Simulation summary

formula & space group & system & method & remark & result \\
\hline
Mg2Si2Sb3P & C2 & - & r2SCANh & without LO-TO splitting & highest zone-center phonon frequency 440 cm-1 \\
Ga2Si2O7 & P21/c & - & Boltzmann equation in r2SCAN & - & share of the lattice thermal conductivity that is tunnelling between modes in r2SCAN at 300 K 3.67 %; ratio of the best direction's lattice thermal conductivity to the worst's at 300 K by the Boltzmann equation in r2SCAN 1.33; lattice thermal conductivity in its worst direction at 300 K by the Boltzmann equation in r2SCAN 8.67 W/(m K); mean width of the phonons, as a share of their frequency, in r2SCAN at 300 K 1.5 %; mean lattice thermal conductivity at 300 K by the Boltzmann equation in r2SCAN 10.22 W/(m K) \\
CdGaON & Pmn21 & temperature: 300, mass of: Ga, mass: 46.4 & Boltzmann equation in r2SCAN, with Ga's mass set to 46.4 & - & mean lattice thermal conductivity at 300 K by the Boltzmann equation in r2SCAN, with one element's mass changed 21.23 W/(m K); lattice thermal conductivity in its best direction at 300 K by the Boltzmann equation in r2SCAN, with one element's mass changed 28.10 W/(m K); lattice thermal conductivity in its worst direction at 300 K by the Boltzmann equation in r2SCAN, with one element's mass changed 15.60 W/(m K); ratio of the best direction's lattice thermal conductivity to the worst's at 300 K by the Boltzmann equation in r2SCAN, with one element's mass changed 1.80; mean lattice thermal conductivity with one isotope of each element at 300 K by the Boltzmann equation in r2SCAN, with one element's mass changed 22.14 W/(m K); mean width of the phonons, as a share of their frequency, at 300 K by the Boltzmann equation in r2SCAN, with one element's mass changed 0.92 % \\
Ta$_3$B$_2$ & P4/mbm & - & the bands' velocities (r2SCAN, with PBEsol's spin-orbit correction) & - & plasma energy in r2SCAN, with any correction for spin-orbit coupling 4.57 eV \\
TiNbB2 & Amm2 & - & r²SCAN & - & root-mean-square Fermi velocity 4.88 10⁵ m/s \\
Dy$_2$Pt$_2$O$_7$ & Fd$\bar{3}$m & - & Boltzmann equation in r2SCAN & - & share of the lattice thermal conductivity that is tunnelling between modes at 300 K by the Boltzmann equation in r2SCAN 2.13 %; ratio of the best direction's lattice thermal conductivity to the worst's at 300 K by the Boltzmann equation in r2SCAN 1.00; lattice thermal conductivity in r2SCAN at 300 K in the worst direction 17.06 W/(m K); mean width of the phonons, as a share of their frequency, at 300 K by the Boltzmann equation in r2SCAN 1.38 %; mean lattice thermal conductivity at 300 K by the Boltzmann equation in r2SCAN 17.06 W/(m K) \\
Ag$_2$PbCdTe$_3$S & Cm & - & HSE06 & - & calculated band gap 0.00 eV \\
Ac2Cu & Pnma & - & r2SCAN+rVV10 & - & density 8.49 g/cm³; cohesive energy 4.00 eV/atom \\